Simulation summary

Cu2Pt in #139; r²SCAN; density of states within about 0.4 eV of the Fermi level: 0.392 states/eV per atom
NiCuAl3 in P-3m1, Li substituting for Cu, 1 in 6; GGA-PBEsol; density of states within about 0.4 eV of the Fermi level: 0.207 states/eV per atom
NbTiO4(100) in #119, 5.9 Å film; GGA-PBE; work function: 3.69 eV
ZnHgMg2O4 in #38, V_Mg^0, 32-atom cell, from the pure elements; GGA-PBE; formation energy: 7.37 eV
rock-salt strontium oxide(110), 7.2 Å film; r²SCAN (remark: doubtful: it includes the strain energy of another functional's geometry); surface energy: 1.27 J/m²
NbTiSi4(010) in #38, 5.3 Å film; r²SCAN; surface energy: 2.07 J/m²
NiCu3 in Pmmm, (110) surface, 4.1 Å film; GGA-PBE; work function: 4.93 eV
hafnon (hafnium silicate), (110) surface, 4.7 Å film; revPBE; ionization energy: 7.60 eV